Calculated properties

According to DD-r2SCAN, N substituting for O in monoclinic Ga2O3 (at the O site with 3 Ga neighbors (average distance 1.87 Å), spin moment 1 μB in the +2 charge state and 0 μB in the +1 charge state, with the +2 charge state in a metastable structure) (remark: the host also self-traps holes; from an extrapolated curve; such barriers missed their lab check, and real ones can be far lower) has a classical capture barrier from the configuration-coordinate curves (hole capture at charge +1) of 0.08 eV and a Marcus capture barrier (hole capture at charge +1) of 0.08 eV.
According to r2SCAN+rVV10//rev-vdW-DF2, the reaction AlH(CH3)2* → Al(CH3)2* + H* on Al-terminated θ-CuAl2(001) precovered with 21.9 Cu per nm² (1.46 nm² cell) (remark: the same calculation in rev-vdW-DF2 missed its lab check on clean surfaces' barriers; the surface itself rearranges; the layer rearranges into a lower form than its reference; an adsorbed state may be short-lived; the layer has a lower arrangement that the search missed; the barrier may be too high, as the path starts above the reactants' lowest state; counts from the reactant's rearranged layer; the layer is metastable; the products may have a lower form, or attract; the top lies below the separated reactants or products) has a reverse activation barrier from the separately adsorbed products of -0.38 eV.
At the PBEsol level, Mo_3 cluster on monolayer WS2 (unreacted with the surface) (remark: the same calculation in r2SCAN+rVV10 missed its lab check; the flat form isn't level) shows an energy of the heaped or upright form less the flat-lying form of 0.10 eV.
At the rev-vdW-DF2 level, the elementary step CH2CH* + * → CH2* + CH* on Ir(111) shows a C-C distance in the transition state (breaking bond) of 2.01 Å, a magnitude of the transition state's imaginary frequency (rigid slab) of 264 cm-1, a net Bader charge on the adsorbate in the transition state of -0.29 e and a zero-point correction to the forward barrier of -0.09 eV.
According to r2SCAN+rVV10//rev-vdW-DF2, Mo(C6H6)(CO)3* → Mo(C6H6)(CO)2* + CO* on Mo(110) precovered with 11.4 O atoms/nm² (surface cell area 1.75 nm²) (remark: the same calculation in rev-vdW-DF2 missed its lab check on clean surfaces' barriers; the layer rearranges into a higher form than its reference, and a lower one may exist; the layer has a lower arrangement that the search missed) has an activation barrier from the adsorbed reactant of 0.33 eV and a reverse activation barrier from the separately adsorbed products of 1.51 eV.
According to ωB97X-D3(BJ), gaseous CF2ClI⁺ (doublet, cation of: chlorodifluoroiodomethane) has a Hirshfeld charge on the C atom of 0.19 e, a Hirshfeld charge on each F atom of 0.00 e, a Hirshfeld charge on the Cl atom of 0.18 e, a Hirshfeld charge on the I atom of 0.62 e, a Hirshfeld spin population on the C atom of 0.01 and a Hirshfeld spin population on each F atom of 0.00.
At the a collision-limit estimate on ωB97M(2)//PBE0-D3(BJ) with Lindemann falloff level, the gas-phase reaction NiCp2 → NiCp + Cp (remark: not checked against measurements) shows a log10 of an upper bound on the rate constant in s⁻¹ (300 °C, in 100 Pa of N2) of -12.8.
At the PBE0-D3(BJ) level, the gas-phase reaction VHCl3 → VCl3 + H (remark: not checked against measurements) shows a bond dissociation enthalpy at 298 K of 162.3 kJ/mol and a reaction entropy at 298 K and 1 bar of 105 J/(mol K).
According to TASK on r2SCAN geometries, InAs (F-43m) with S on 6.25% of the As sites (1.1×10²¹ cm⁻³) (periodic array of neutral dopants, at the undoped r2SCAN+rVV10 lattice, no spin-orbit coupling) (remark: the same calculation in HSE06 missed its lab check) has a calculated change in the band gap on doping (between the host-like band edges) of -0.055 eV.
At the detailed balance with unit sticking on rev-vdW-DF2 level, the CH3NC(CH3)NCH2 adsorbate on the Al/Rh-terminated RhAl(110) facet (remark: this method missed its lab check on binding energies) shows a log10 of the desorption rate constant in s⁻¹ (200 °C) of -7.7, a log10 of the desorption rate constant in s⁻¹ (300 °C) of -3.0 and a log10 of the desorption rate constant in s⁻¹ (400 °C) of 0.2.
According to DD-PBE0 on HSE06 geometries, an oxygen divacancy in α-quartz GeO2 [No. 152] (charge +1, spin 1/2, about C1 symmetry, nucleus: O with 2 Ge at 1.73 to 1.76 Å, 3.47 Å from the atom with the most spin) (remark: this charge is never the stable one) has an isotropic ¹⁷O hyperfine coupling a of -27.6 MHz, an axial ¹⁷O hyperfine coupling b (A∥ = a + 2b) of -7.41 MHz, a quadrupole coupling eQVzz/h of ¹⁷O of -7.37 MHz and a net spin on the atom (in its Voronoi cell) of 0.043 electrons.
According to CCSD(T)//ωB97X-D3(BJ), e + SbH2(C2H3) → SbH2 + C2H3⁻ (dissociative attachment, gas phase) (remark: not checked against measurements) has a thermochemical threshold energy at 0 K of 2.04 eV.